Calculated properties

Crystal  Case  Theory  Remark  Result
vacuum-separated ZrO2 (100) slab containing 6 cation layers and constructed from the monoclinic structure (space group P21/c)  at +1.5% biaxial strain, bare  r2SCAN+rVV10  the same calculation in HSE06 missed its lab check; the k-mesh can miss a band edge  mean bulk-based ionization potential (IP) of the top and bottom surfaces 7.83 eV
a free-standing (101) film of 8 cation layers cut from polar orthorhombic (Pca21) Hf0.5Zr0.5O2  polar axis c, Hf and Zr in alternate planes, with 1 × (OH⁻ added on the positive face and H⁺ added on the negative face) per 37 Å² cell  r2SCAN+rVV10  the same calculation in HSE06 missed its lab check; sensitive to the arrangement of H; the k-mesh can miss a band edge  IP (bulk VBM, P⁺ surface) 6.28 eV; ionisation energy I from bulk Ev at the surface with negative bound charge 6.13 eV
free-standing (101) slab of tetragonal (P42/nmc) HfO2 with 8 cation layers  indexed on a 3.6 × 3.6 × 5.2 Å cell, bare  r2SCAN+rVV10  the same calculation in HSE06 missed its lab check; the k-mesh can miss a band edge  mean bulk-based ionization potential (IP) of the top and bottom surfaces 7.64 eV
free-standing (101) slab of tetragonal (P42/nmc) HfO2 with 6 cation layers  indexed on a 3.6 × 3.6 × 5.2 Å cell, bare, doped with 1 Si for Hf per 45 Å² cell, dopants in the second cation layer  one-shot HSE06 on r2SCAN+rVV10 orbitals and geometries  not checked against measurements; the k-mesh can miss a band edge  vacuum level on the side nearer the dopants minus the valence band edge energy 8.09 eV; ionization energy I of the face farther from the dopants 7.91 eV; χ (dopant-side surface) 2.21 eV; surface electron affinity on the side of the slab furthest from the dopant atoms 2.03 eV; theoretical bandgap (counting any surface states) 5.87 eV
self-standing TiO2(001) film of 6 cationic layers derived from the bulk brookite structure  indexed on a 9.2 × 5.4 × 5.1 Å cell, in-plane lattice relaxed, with areas as cut, bare  r2SCAN+rVV10  not checked against measurements; the k-mesh can miss a band edge  mean ionization potential (IP) of the top and bottom surfaces 7.55 eV; electron affinity averaged over both surfaces 4.73 eV; theoretical bandgap (counting any surface states) 2.82 eV
wurtzite GaN (10-10) slab model (space group P63mc, 6 cation layers, no substrate)  at +2% biaxial strain, bare  one-shot HSE06 on r2SCAN+rVV10 orbitals and geometries  not checked against measurements; the k-mesh can miss a band edge  mean ionization potential (IP) of the top and bottom surfaces 6.46 eV; electron affinity averaged over both surfaces 3.57 eV; theoretical bandgap (counting any surface states) 2.89 eV